Simulation summary

According to rev-vdW-DF2, the transition state for diffusion of F into the Mo(110) surface (1.8 F atoms/nm², between its most stable site on the surface and that 2.15 to 4.3 Å deep) has a vertical offset of F above the highest atoms of the clean substrate of -1.95 Å, a nearest F–Mo separation of 1.98 Å and a net Bader charge of F of -0.81 e.

At the HSE06-D3(BJ)//r2SCAN+rVV10 level, the reaction [C4H10O3P]H* + Hf(NEtMe)4 → [C4H10O3P]Hf(NEtMe)3* + HNEtMe (Hf(NEtMe)4 = tetrakis(ethylmethylamido)hafnium) at a full inhibitor layer of butylphosphonic acid (bound by BuPO3H2 + OH* → PC4H10O3* + H2O; 3.3 per nm²) on a-HfO$_{2}$ (6.7 OH/nm²) (1.19 nm² supercell) (remark: not checked against measurements; from a constrained structure, not a true saddle; one patch of a glass that a learned potential made) shows an E$_{TS}$ relative to the separated reactants of -0.29 eV and an activation barrier from the adsorbed state of 0.53 eV.

At the HISS level, Hf$_{0.5}$Zr$_{0.5}$O$_{2}$ on Si(001) with a SiO$_{2}$ interlayer (interface 4, the lower (001) face of Si against SiO2) (remark: one small model of the interface; the same calculation in HSE06 missed its lab check) shows a VBM difference, Si minus amorphous SiO$_{2}$ of 4.29 eV and a CBO, CBM of a-SiO$_{2}$ minus CBM of Si of 2.84 eV.

According to HSE06 on r2SCAN geometries, an O atom (bonded to 1 In, 1 Ga and 2 Zn; 2.94 Å from the defect) at an O vacancy (charge 0; the missing O was bonded to 1 In and 3 Zn; nearest metals Zn at 1.6 Å, Zn at 1.8 Å, In at 1.9 Å, Zn at 2.5 Å and Ga at 3.3 Å) in a-InGaZnO$_{4}$ (remark: such values missed their lab check; a learned potential made the glass) has a NQCC C_Q for ¹⁷O of 3.32 MHz.

At the detailed balance with unit sticking on r2SCAN+rVV10//rev-vdW-DF2 level, adsorbed CH$_{3}$OH on Al/Ir-terminated IrAl(110) (remark: the same calculation in rev-vdW-DF2 missed its lab check on binding energies) shows a log10(k$_{des}$/s⁻¹) at 200 °C of 7.6, a log10(k$_{des}$/s⁻¹) at 300 °C of 9.0 and a log10(k$_{des}$/s⁻¹) at 400 °C of 10.0.

According to harmonic transition-state theory on optB88-vdW//rev-vdW-DF2, the reaction SiH2Cl2* → SiH2Cl* + Cl* on Ir(111) (remark: the same calculation in rev-vdW-DF2 missed its lab check on barriers; it probably has a faster way to split; only an estimate, as no saddle converged; a reactant or product has no intact minimum) has a base-10 logarithm of the per-site reverse rate constant in s⁻¹ at 300 °C and unit coverages of 1.6.

At the rev-vdW-DF2 level, H adatom on Rh(111) precovered with 4.0 CHC per nm² (surface cell area 1.01 nm²) (remark: the surface itself rearranges) shows a shortest H–Rh bond length between adsorbate and surface of 1.82 Å.

At the DFT-r2SCAN level, an O atom (bonded to 2 In and 1 Ga; 3.05 Å from the defect) at interstitial H (charge -1; as H on metal; nearest metals Ga at 1.7 Å, In at 1.9 Å, Zn at 2.7 Å, In at 3.1 Å and Zn at 3.2 Å) in a-InGaZnO (In:Ga:Zn = 1:1:2) (remark: such values missed their lab check; a learned potential made the glass; usually not the lowest form at this charge) shows a NQCC C_Q for ¹⁷O of 4.07 MHz and a quadrupolar asymmetry parameter η$_{Q}$ of 0.55.

According to DD-PBE0, a substitutional nitrogen impurity (N_O) in an amorphous oxide of In and Ga in the atomic ratio 3:1 (O site originally coordinated by Ga (2.01 Å) and three In (2.07, 2.08 and 2.28 Å)) (remark: a learned potential made the glass; not checked against measurements, and a related check on crystals missed; a single hole may be bound too weakly; one site in one model) has a trap depth E$_{c}$ − E$_{t}$ (+1/0) of 0.63 eV, a trap depth E$_{c}$ − E$_{t}$ (0/-1) of 1.23 eV, a trap level E$_{t}$ − E$_{v}$ (+1/0) of 2.32 eV and a trap level E$_{t}$ − E$_{v}$ (0/-1) of 1.71 eV.

According to DFT-r2SCAN, S substituting for Ni at the coincidence interface of NiAl(110) with Ta-terminated WC-type TaN(0001) (one solute atom per 1.51 nm², matched at 13:20 surface cells, rotated by 16.1°, TaN strained by 1.5% and -0.6%) (remark: not checked against measurements; an idealized interface, with no sites tried inside the TaN; the host has moments that may be an artifact; the conductor would break within itself first) has an E$_{seg}$^surf for solute left on TaN after separation (reference: substitutional site in bulk NiAl, negative if bound) of -5.59 eV.

At the TASK on r2SCAN geometries level, InAs (F-43m) with Cd on 6.25% of the In sites (1.1×10²¹ cm⁻³) (periodic array of neutral dopants, at the undoped r2SCAN+rVV10 lattice, no spin-orbit coupling) (remark: the same calculation in HSE06 missed its lab check) shows a theoretical shift in bandgap energy from the undoped to the doped crystal (host-like band edges) of 0.018 eV.

At the DFT-r2SCAN level, an In atom (bonded to 5 O; 2.61 Å from the defect) at interstitial H (charge -1; as a hydroxyl; nearest metals Zn at 2.5 Å, Zn at 2.6 Å, In at 2.6 Å, In at 2.8 Å and Ga at 2.8 Å) in a-InGaZnO (In:Ga:Zn = 2:1:1) (remark: not checked against measurements; a learned potential made the glass; metals trap two of the electrons, and in HSE06 such forms are almost never as stable as charge +1; includes a lasting rearrangement of the glass; without the cell's charged background, about 0.2 eV higher per unit of positive charge; with the core hole its sign may differ) shows an initial-state In 1s core-level binding energy shift relative to the In average in the defect-free film of -0.03 eV and a defect-induced initial-state shift in the In 1s binding energy of the same atom of 0.23 eV.